Simulation summary

With r2SCAN, we obtain for Ti2RuNi2Si5 [P4/mmm, tetragonal] a density of states within about 0.4 eV of the Fermi level of 0.454 states/eV per atom.

Calculations on Ni9ZnBi2 [P4/mmm, tetragonal] with WC yield a density of states within about 0.4 eV of the Fermi level of 0.858 states/eV per atom, a spin polarisation near the Fermi level of -6.75 % and a largest spin moment on one atom of 0.184 μB.

With HSE06, we obtain for Si6C5Sn [P3m1] a density of states within about 0.4 eV of the Fermi level of 0.174 states/eV per atom.

Calculations on HfNb11 [Immm, orthorhombic] with r2SCAN yield a density of states within about 0.4 eV of the Fermi level of 1.360 states/eV per atom.